DFT results

Crystal & Case & Functional & Remark & Oxygen K-edge XAS onset (0.25 Mb cross-section threshold) [eV] & O K-edge XAS centroid (528–548 eV) [eV] & Oxygen K-edge absorption peak energy (1st of 3 peaks) [eV] & Absorption peak position E_peak at the O K edge (peak 2 of 3) [eV] & O K-edge absorption peak energy (3rd of 3 peaks) [eV] \\
\hline
low-density a-InGaZnO4 model with ρ = 5.53 g·cm⁻³ & O atom (neighbours In at 2.08 Å (which has 5 O), In at 2.12 Å (5 O), In at 2.33 Å (6 O), In at 2.34 Å (6 O)), sample 1, generated by quenching, no defect introduced, smeared by 1 eV, energy axis anchored to the peak position measured for ZnO & r2SCAN with half a core hole & such values missed their lab check; a learned potential made the glass & 531.27 & 538.47 & 533.2 & 537.8 & 540.7 \\